DFT results

- double perovskite Ba2NaO6Os, Rb atom occupying a Ba lattice site (Rb_{Ba}), 1 of 8 replaced: r2SCAN (remark: doubtful) DOS within ~0.4 eV of EF 0.302 states/eV per atom, spin polarization ratio near the Fermi energy 70.25 %, total spin magnetic moment of the cell 2.907 μB
- MoP4Ta2W (Cm), As atom occupying a P lattice site (As_{P}) (next to 2 Mo and 4 Ta), with 8.33% arsenic: r²SCAN+rVV10 DOS within ~0.4 eV of EF 0.398 states/eV per atom
- ordered Zr0.2Ti0.8N (Immm): PBE DOS within ~0.4 eV of EF 0.432 states/eV per atom
- Sn3CuO4 (P4mm): AM05 (remark: doubtful) DOS within ~0.4 eV of EF 0.197 states/eV per atom
- NiRuSi4 (Cmmm), (110) biaxial strain ε = +3% (a {100} plane of the underlying cubic structure): PBE DOS within ~0.4 eV of EF 0.359 states/eV per atom
- TaV4Cr (F-43m): PBEsol DOS within ~0.4 eV of EF 0.744 states/eV per atom
- TaNbN (Cm), Sn substituting for Nb (site 2 of 2), 11.1% Sn: PBE DOS within ~0.4 eV of EF 0.384 states/eV per atom
- Mo3N4V (P-3m1), F atom occupying a N lattice site (F_{N}) (next to 6 Mo), 25% F-doped, under -1% (0001) epitaxial strain: SCAN DOS within ~0.4 eV of EF 0.450 states/eV per atom
- MoNbS8W2 (P3m1), neutral Mo antisite on the W site (Mo_{W}) (site 1 of 2), 36-atom supercell: rVV10 (remark: doubtful) DOS within ~0.4 eV of EF 0.188 states/eV per atom
- GeNbSi3W (Pm), neutral vacancy on the W sublattice (V_{W}) (next to 4 Ge and 6 Si), 24-atom supercell: PBE DOS within ~0.4 eV of EF 0.396 states/eV per atom
- Hf2N4NbTa (P3m1): RPBE DOS within ~0.4 eV of EF 0.266 states/eV per atom
- Al10CuTa (P-1), neutral vacancy on the Al sublattice (V_{Al}) (next to 10 Al, 1 Cu and 1 Ta), 36-atom supercell: PBEsol DOS within ~0.4 eV of EF 0.387 states/eV per atom
- TaNbGa6 (C2/m), neutral H interstitial, 24-atom cell: r2SCAN DOS within ~0.4 eV of EF 0.233 states/eV per atom
- S3SeVW (P3m1): LDA DOS within ~0.4 eV of EF 0.431 states/eV per atom, spin polarization ratio near the Fermi energy -3.92 %, highest spin magnetic moment among all atomic sites 0.154 μB
- CoHfSi (Imm2), -0.75% biaxial strain in the (110) plane, indexed on the ordered cell: vdW-DF-C09 (remark: doubtful) DOS within ~0.4 eV of EF 1.123 states/eV per atom, spin polarization ratio near the Fermi energy -12.53 %
- IrNbTa2 (Fm-3m), neutral vacancy on the Ta sublattice (V_{Ta}), 32-atom supercell: r2SCAN DOS within ~0.4 eV of EF 0.632 states/eV per atom
- CN4Nb5 (I4/m), neutral vacancy on the Nb sublattice (V_{Nb}) (next to 1 C and 5 N), 30-atom supercell: r2SCAN DOS within ~0.4 eV of EF 0.323 states/eV per atom
- Ge2NiPd (Pmn2_1), (100)-oriented surface, 5.3 Å thin film: PBEsol DOS within ~0.4 eV of EF 0.476 states/eV per atom
- Hf3N8Nb4Zr (P-6m2): PBEsol DOS within ~0.4 eV of EF 0.357 states/eV per atom
- PtS4Ti (P-3m1): PBE+D3(BJ) DOS within ~0.4 eV of EF 0.228 states/eV per atom
- bcc elemental iron, neutral H interstitial (H_{i}), 32-atom supercell: r2SCAN DOS within ~0.4 eV of EF 0.725 states/eV per atom, spin polarization ratio near the Fermi energy -62.27 %, total spin magnetic moment of the cell 84 μB, highest spin magnetic moment among all atomic sites 2.723 μB
- pyrite-type palladium diantimonide, neutral interstitial Sb (Sb_{i}), 24-atom supercell: optB88-vdW DOS within ~0.4 eV of EF 0.398 states/eV per atom
- Mo3VS8 (Pmm2): LDA DOS within ~0.4 eV of EF 0.242 states/eV per atom
- tantalum(IV) selenide (P6_3/mmc), Te atom occupying a Se lattice site (Te_{Se}), 1 of 16 replaced: optB88-vdW (remark: doubtful) DOS within ~0.4 eV of EF 0.656 states/eV per atom